Calculated properties

Task: estimate the DFT (r2SCAN) result for Ca1 Cu1 La2 in Cmcm.
Answer: 400–700 nm absorption cross section per volume of a sphere in water in the small-particle limit 26 μm²/μm³ and 700–1350 nm absorption cross section per volume of a sphere in water in the small-particle limit 5.1 μm²/μm³

Task: estimate the DFT (r2SCAN) result for Ni1 Rh1 Sc1 Si2 in I-4m2.
Answer: principal EFG component V_zz at the Sc site 0.22 ×10²¹ V/m², η of the EFG at Sc 0.00, Sc quadrupolar coupling magnitude 1.17 MHz, max. NQR freq. (Sc) 0.251 MHz, principal EFG component V_zz at the Ni site 0.57 ×10²¹ V/m² and η of the EFG at Ni 0.00